DFT results

1T-ZrTe2 (P-3m1), Ga substituting for Zr, 11.1% Ga by DFT (LDA) => density of states within about 0.4 eV of the Fermi level 0.372 states/eV per atom
orthorhombic Sn2InAl2PtSr3 (Amm2) by DFT (LDA) => density of states within about 0.4 eV of the Fermi level 0.463 states/eV per atom
tetragonal CuCa2N2 (I4/mmm), copper-site cadmium, 1 in 9 by rev-vdW-DF2 => density of states within about 0.4 eV of the Fermi level 0.569 states/eV per atom
Y3AlC3 (Pmma), Ga substituting for Al, 1 in 4 by DFT (LDA) => density of states within about 0.4 eV of the Fermi level 0.319 states/eV per atom
monoclinic NiB (C2/c) by DFT (LDA) => density of states within about 0.4 eV of the Fermi level 0.480 states/eV per atom
monoclinic GeSi13C2 (Cm), neutral vacancy on the silicon sublattice (site 3 of 10), 32-atom cell by DFT (r2SCAN) => density of states within about 0.4 eV of the Fermi level 0.126 states/eV per atom
cubic NiV7 (Im-3m), neutral vacancy on the nickel sublattice, 32-atom cell by vdW-DF3-opt2 => density of states within about 0.4 eV of the Fermi level 1.326 states/eV per atom
tetragonal GaNi2O4 (I41/amd) by HISS => density of states within about 0.4 eV of the Fermi level 0.151 states/eV per atom, spin polarisation near the Fermi level 100 %, largest spin moment on one atom 1.493 μB
trigonal Nb2TaSiC4 (P3m1), neutral carbon self-interstitial, 32-atom cell by DFT (PBEsol) => density of states within about 0.4 eV of the Fermi level 0.351 states/eV per atom
trigonal PtZrSe2Te2 (P-3m1), neutral vacancy on the platinum sublattice, 24-atom cell by DFT (LDA) => density of states within about 0.4 eV of the Fermi level 0.404 states/eV per atom
orthorhombic Cu2CoSc3 (Cmmm) by MN15-L => density of states within about 0.4 eV of the Fermi level 0.621 states/eV per atom, spin polarisation near the Fermi level 2.68 %, largest spin moment on one atom 1.503 μB
CrPd3 (Fmmm) by hybrid DFT (HSE06) => density of states within about 0.4 eV of the Fermi level 0.626 states/eV per atom, spin polarisation near the Fermi level -12.61 %, largest spin moment on one atom 3.685 μB
Mo2PtAl9 (R3), neutral Mo vacancy (next to 12 Al), 48-atom cell by TASK => density of states within about 0.4 eV of the Fermi level 0.388 states/eV per atom
orthorhombic Al2Ni3 (Fdd2) by DFT (r2SCAN) => density of states within about 0.4 eV of the Fermi level 0.606 states/eV per atom
Cr3Si-type Nb3Si, silicon-site bismuth, 6.25% Bi by MS-B86bl => density of states within about 0.4 eV of the Fermi level 1.005 states/eV per atom
Yb4As3 (I-43d), neutral H interstitial, 28-atom cell by DFT (PBEsol) => density of states within about 0.4 eV of the Fermi level 0.544 states/eV per atom
rhombohedral InCuAgPd2 (R3m), neutral antisite silver on the indium sublattice, 35-atom cell by r2SCAN+D3(BJ) => density of states within about 0.4 eV of the Fermi level 0.501 states/eV per atom
Ba3Cu3Si2 (R-3m), neutral Si vacancy, 32-atom cell by DFT (PBEsol) => density of states within about 0.4 eV of the Fermi level 0.501 states/eV per atom
TiPd3Zn2 (P4/mmm), neutral Ti-on-Zn antisite, 24-atom cell by DFT (r2SCAN) => density of states within about 0.4 eV of the Fermi level 0.511 states/eV per atom, spin polarisation near the Fermi level 17.77 %, net spin moment of the cell 3.551 μB, largest spin moment on one atom 0.784 μB
trigonal As2PS6 (P-31m) by r2SCAN+rVV10 => density of states within about 0.4 eV of the Fermi level 0.274 states/eV per atom
tetragonal Sn3Pd4Sr2As (P-4m2) by r2SCAN+SOC => density of states within about 0.4 eV of the Fermi level 0.481 states/eV per atom
orthorhombic GaTi2Ge3 (Amm2) by DFT (r2SCAN) => density of states within about 0.4 eV of the Fermi level 0.329 states/eV per atom
monoclinic Pt5B2 (C2/c) by r2SCAN+SOC => density of states within about 0.4 eV of the Fermi level 0.371 states/eV per atom
cubic GaCr4Nb (F-43m), gallium-site silicon, 1 in 4 by AM05 => density of states within about 0.4 eV of the Fermi level 0.618 states/eV per atom
monoclinic Pd2CsF5 (C2/m) by DFT (PBEsol) (remark: doubtful: it relaxed to a cell whose proportions differ from the given one's by over 8%) => density of states within about 0.4 eV of the Fermi level 0.527 states/eV per atom
Sc5Si2Te (Fmmm) by MS1 => density of states within about 0.4 eV of the Fermi level 1.097 states/eV per atom
tetragonal Co3Ta (I4/mmm), tantalum-site molybdenum, 12.5% Mo by DFT (PBEsol) => density of states within about 0.4 eV of the Fermi level 1.212 states/eV per atom, spin polarisation near the Fermi level -24.82 %, net spin moment of the cell 15.26 μB, largest spin moment on one atom 0.913 μB
monoclinic ZnZr4O2 (P21/m), neutral vacancy on the zirconium sublattice (3-fold site), 28-atom cell by hybrid DFT (HSE06) => density of states within about 0.4 eV of the Fermi level 0.360 states/eV per atom
monoclinic WNb3SeTe7 (Cm), neutral tellurium self-interstitial, 36-atom cell by DFT (LDA) => density of states within about 0.4 eV of the Fermi level 0.616 states/eV per atom
orthorhombic V3C (Cmcm), vanadium-site chromium (15-fold site), 1 in 18 by hybrid DFT (HSE06) => density of states within about 0.4 eV of the Fermi level 0.337 states/eV per atom
tetragonal Ni5ZrAs (P4/mmm), arsenic-site gallium, 1 in 4 by DFT (r2SCAN) => density of states within about 0.4 eV of the Fermi level 0.379 states/eV per atom
triclinic In2Au2Ca (P-1), indium-site thallium (5-fold site), 1 in 12 by DFT (PBEsol) => density of states within about 0.4 eV of the Fermi level 0.307 states/eV per atom